DFT results

* Ni8 Sn1 (301) surface (I4/mmm): PBEsol workfunction 5.03 eV
* naquite (FeSi), (210) facet: r2SCAN workfunction 4.72 eV